Formula	System	Functional	Remark	Isotropic ⁶¹Ni hyperfine coupling a [MHz]
monoclinic HfO2	Ni at an interstitial site (Ni_i), charge +3, spin 1/2, about C1 symmetry, nucleus: Ni with 4 O at 1.83 Å and 2 Hf at 2.56 to 2.61 Å, part of the defect and with the most spin	DD-PBE0 on HSE06 geometries	transition-metal guests' couplings missed their lab check; much of the isotropic part may be the PAW potential's error; the orbital term is left out, and may be large	-117